First-principles data

With B2GP-PLYP-D3(BJ)//ωB97X-D3(BJ), we obtain for H atom loss from gaseous InH(OH) to form In(OH) (remark: not checked against measurements) a D_0 of 0.73 eV. With CCSD(T)//ωB97X-D3(BJ), we obtain for the gas-phase dissociation InHMe → InH + CH3 (remark: not checked against measurements) a D_0 of 1.06 eV. With PBE0-D3(BJ)//ωB97X-D3(BJ), we obtain for the gas-phase dissociation ZnMe(NCO) → Zn(NCO) + CH3 (remark: not checked against measurements) a D_0 of 3.23 eV. Calculations on the gas-phase dissociation VO(OMe)2 → VO(OMe) + OCH3 with r²SCAN-D4//ωB97X-D3(BJ) (remark: not checked against measurements) yield a D_0 of 4.62 eV. Calculations on the gas-phase dissociation MoClBr4 → MoBr4 + Cl with ωB97M-V//ωB97X-D3(BJ) (remark: not checked against measurements) yield a D_0 of 1.66 eV. Calculations on the gas-phase dissociation SnMe2(OMe)2 → SnMe(OMe)2 + CH3 with ωB97M-V//ωB97X-D3(BJ) (remark: not checked against measurements) yield a D_0 of 2.91 eV. With PBE0-D3(BJ)//ωB97X-D3(BJ), we obtain for the gas-phase dissociation Sn(allyl)Me3 → Sn(allyl)Me2 + CH3 (remark: not checked against measurements) a D_0 of 2.83 eV. With B2GP-PLYP-D3(BJ)//ωB97X-D3(BJ), we obtain for I atom loss from gaseous MoOClI to form MoOCl (remark: not checked against measurements) a D_0 of 3.23 eV. With B2GP-PLYP-D3(BJ)//ωB97X-D3(BJ), we obtain for the gas-phase dissociation Si(CH2Ph)Cl3 → SiCl3 + CH2Ph (remark: not checked against measurements; spin-contaminated) a D_0 of 3.59 eV. With r²SCAN-D4//ωB97X-D3(BJ), we obtain for the gas-phase dissociation SiMe(OMe)3 → SiMe(OMe)2 + OCH3 (remark: not checked against measurements) a D_0 of 4.90 eV. Calculations on F atom loss from gaseous MoO₂FCl to form MoO₂Cl with CCSD(T)//ωB97X-D3(BJ) (remark: not checked against measurements; some of this molecule's thresholds have a large triples correction) yield a D_0 of 5.54 eV. With PBE0-D3(BJ)//ωB97X-D3(BJ), we obtain for the gas-phase dissociation MoOCl(NEt2) → MoCl(NEt2) + O (remark: not checked against measurements; a ground state's spin is unsure) a D_0 of 6.31 eV.